DFT results

crystal  space group  method  result
BaHfBr6  C2/m  r²SCAN+rVV10  effective mass of conduction electrons along a direction inclined 6° to the reciprocal lattice vector a* 0.98 m0; me* along b 1.2 m0; electron effective mass at 6° from the c axis 2.1 m0
FeVAsO6  P4_2nm  r²SCAN+U  in-plane electron effective mass m*ab 4.8 m0
orthorhombic tungsten dioxide  Pnma  r²SCAN+U  electron effective mass along c 1.7 m0; a-axis electron effective mass 3.4 m0; me* along b 4.1 m0
VO2F  P1  DFT (r2SCAN)  [1−10]-direction electron mass 0.92 m0
PbVF7  P-1  r²SCAN+rVV10  effective mass of conduction electrons along a direction inclined 14° to the reciprocal lattice vector a* 16 m0; electron effective mass at 15° from the c axis 20 m0
BaFe2(PO4)2  P1  r²SCAN+U  a-axis electron effective mass 4.9 m0
ZnCoPdO4  Imma  r²SCAN+U  electron effective mass along c 0.36 m0; a-axis electron effective mass 0.46 m0; me* along b 0.61 m0
YAM (YAM)  -  DFT (r2SCAN)  effective mass of conduction electrons along a direction inclined 8° to the reciprocal lattice vector a* 0.49 m0; effective electron mass m*e (⊥ to that direction) 0.54 m0